crystal	case	theory	remark	result
short-circuited Au(001)/PbTiO3(001)/Au(001) capacitor with a tetragonal P4mm film	17 cation planes thick, ending in TiO2, fcc Au strained to fit the film, abrupt single-domain model	r²SCAN+rVV10	not checked against measurements	mean out-of-plane polar cation-anion offset in the bulk 0.41 Å
bare monoclinic HfO2(-111)	O atom (in C12H10Co2O6; bonded to C; one of 3 alike) of reacted dicobalt hexacarbonyl tert-butylacetylene (rearranged), coverage 0.76 per nm²	r²SCAN on r²SCAN+rVV10 geometries	other products may be lower	Bader charge of O (ground state) -1.15 e; range of the initial-state O 1s shifts over the like atoms (highest less lowest) 0.34 eV
the reaction MoI4* → MoI3* + I* on Mo(110) precovered with 10.7 Si per nm²	1.12 nm² cell	rev-vdW-DF2	this method missed its lab check on clean surfaces' barriers	energy of the transition state relative to the gas-phase reactant -3.07 eV
α-cristobalite SiO2(101) with 2.4 OSiMe3 and 2.4 OH per nm²	C atom (in a molecule with no bond to the surface; bonded to 2 H, C and P) of intact adsorbed BuPO3H2, coverage 0.61 per nm²	r²SCAN ΔSCF on r²SCAN+rVV10 geometries	its lab check passed, but had no case like this; one of several forms of this termination	core-level C 1s binding energy (from the vacuum level of the adsorbate-free surface, calibrated to one measured line) 289.96 eV